Calculated properties

Task: estimate the HSE06 hybrid DFT result for triclinic ZrSnPt2Se8 (space group P1) (ε_biax = +1% in the (001) plane).
Answer: computed Eg (direct) 1.524 eV

Q: What does DFT (PBEsol) give for β-zinc tetraborate?
A: The bulk elastic modulus is 230 GPa.

Q: What does r2SCAN meta-GGA give for monoclinic ZrTa3Pt2Ge4 (space group Cm) (uniaxial strain ∥ [001]: +1%)?
A: The V/N is 16.9 Å³ per atom.

Q: What does DFT (PBEsol) give for monoclinic MnHgF2 (space group C2/m) (ε_biax = +2% in the (001) plane)?
A: The V/N is 18.9 Å³ per atom.

Task: estimate the DFT (PBEsol) result for tetragonal Ga2B3N3P2 (space group I-4m2) (P = 9 GPa).
Answer: V/N 9.6 Å³ per atom

Task: estimate the PET-OMat-S (machine-learned potential) result for monoclinic Hf2Ir3Ni4 (space group C2/m) (remark: without LO-TO splitting).
Answer: highest phonon wavenumber at q = 0 (without LO–TO splitting) 307 1/cm

Task: estimate the PET-OMat-S (machine-learned potential) result for tetragonal Ti4Mn3Fe (space group P4/mmm).
Answer: bulk elastic modulus 161 GPa

Task: estimate the HSE06 hybrid DFT result for hexagonal Ca2PdCuP2 (space group P-6m2) (ε_biax = -1% in the (0001) plane).
Answer: DOS near EF (about ±0.2 eV) 0.131 states/eV per atom

Task: estimate the vdW-DF-C09 result for orthorhombic arsenic dioxide (space group Pmna) (remark: doubtful: it relaxed to a cell whose proportions differ from the given one's by over 8%).
Answer: DOS near EF (about ±0.4 eV) 0.038 states/eV per atom

Q: What does DFT (PBEsol) give for NaLaIn2I6 (space group R3)?
A: The length of lattice vector a is 8.391 Å, the unit-cell parameter c is 21.18 Å, the mass density is 4.447 g/cc and the avg. NN distance rNN is 3.190 Å.

Q: What does PET-OMat-S (machine-learned potential) give for cubic W3Sn (space group Pm-3n)?
A: The bulk elastic modulus is 234 GPa.

Task: estimate the SCAN+rVV10 result for MgYIr4 (space group F-43m).
Answer: V/N 16.4 Å³ per atom

Task: estimate the SCAN result for Mg4CdSnS6 (space group P2/m) (on the lattice of Mg4CdZnS6).
Answer: CBM effective mass 0.33 m_0

Q: What does r²SCAN+D3(BJ) give for ZnIn2Se4 (space group R3m) (+3% biaxial strain in the (0001) plane, other dimensions held)?
A: The computed band gap Eg is 0.19 eV.
As measured, unstrained ZnIn2Se4 (defect chalcopyrite, I-4) has a band gap of 1.82 eV (298 K).

Task: estimate the LDA+U result for cubic barium iron tantalate (space group Fm-3m) (moments aligned in the same direction).
Answer: largest on-site spin moment 4.342 Bohr magnetons

Q: What does r2SCAN meta-GGA give for triclinic Cd2Zn4Se3S3 (space group P1)?
A: The harmonic average of the effective mass of holes over crystal directions is 0.353 m_0.